The Ti_{Hf}–Liᵢ complex in monoclinic HfO₂ (charge 0, spin 1/2, about C1 symmetry, nucleus: O with 1 Li at 2.07 Å, 3 Hf at 2.17 to 2.25 Å and 1 Ti at 2.24 Å, 2.24 Å from the atom with the most spin) was studied in PBEsol on HSE06 geometries, where its Fermi contact hyperfine coupling a_iso of ¹⁷O equals 2.48 MHz, its ¹⁷O anisotropic HFCC A_aniso (A∥ = A_iso + 2A_aniso) equals -2.04 MHz, its ¹⁷O quadrupole coupling constant equals 0.84 MHz and its local spin population from Voronoi analysis equals 0.013 electrons.